First-principles data

Task: estimate the r²SCAN result for an interstitial B atom in zincblende GaP (space group F-43m, #216) (charge +1).
Answer: on-site force constant of B (softest direction) 5.5 eV/Å², on-site force constant of B (intermediate direction) 18.7 eV/Å² and on-site force constant of B (stiffest direction) 25.4 eV/Å²

Task: estimate the r²SCAN result for B substituting for O in MgO (magnesium oxide) (space group Fm-3m, #225) (neutral, 3 unpaired electrons).
Answer: on-site force constant of B (in any direction) 14.0 eV/Å²